Compound; System; Method; Remark; Ga(attacked)–O(leaving) distance [Å]; Distance between the attacked Ga and the O of the molecule [Å]; Interatomic distance between the reacting molecule's O and the migrating H [Å]; Interatomic distance between the departing O and the migrating H [Å]
amorphous InGaZnO4; reaction Ga-O + CH3OH → Ga-OCH3 + H-O of one molecule with one Ga-O bond, at one 1.86 Å bond picked as typical, with the attacked Ga bonded to 5 O, and the leaving O to 2 Ga, 1 In and 1 Zn at angles of 91°, 100° and 158° to the bond, with the molecule beside it, before it reacts; r2SCAN+rVV10; "a learned potential made the glass; other bonds change too"; 2.03; 2.26; 1.03; 3.41